Computed values

| Compound | Space group | System | Method | Result |
|---|---|---|---|---|
| Mg2SnSiAs4 | I-4, tetragonal | - | r2SCAN | atomic volume 25.5 Å³/atom |
| Ir2Rh9Pt | P4/mmm, tetragonal | neutral missing Rh atom (v_{Rh}) (site 4 of 4), 48-atom cell, from the pure elements | PBEsol | defect formation enthalpy ΔH_f 1.83 eV |